{"compound": "orthorhombic Ru2AlP(100) surface", "space_group": "Cmcm, #63", "system": "4.6 Å slab", "method": "r2SCAN", "DOS within ~0.2 eV of EF [states/eV per atom]": 0.697}
{"compound": "orthorhombic In3P2As(100) surface", "space_group": "Pmn21, #31", "system": "6.3 Å slab", "method": "LDA", "conduction band minimum below the vacuum level [eV]": 4.7}
{"compound": "trigonal RbKGeF6", "space_group": "P3m1, #156", "method": "PBEsol", "crystallographic density Dx [g cm⁻³]": 3.826, "average nearest-neighbor distance [angstrom]": 2.060, "length of lattice vector a [angstrom]": 5.736, "unit-cell parameter c [angstrom]": 4.740, "mean separation ⟨d⟩ between potassium and its 12 closest neighbors [angstrom]": 2.933, "mean separation ⟨d⟩ between rubidium and its 12 closest neighbors [angstrom]": 2.942}
{"compound": "rhombohedral Rb2KCu3As2", "space_group": "R-3m, #166", "system": "neutral Cu vacancy, 32-atom host supercell", "method": "HSE06", "calculated largest energy gap near the Fermi level [eV]": 0.895, "calculated energy gap between occupied and unoccupied states [eV]": 0.017, "net spin magnetisation per cell [μB]": 1, "highest spin magnetic moment among all atomic sites [μB]": 0.164}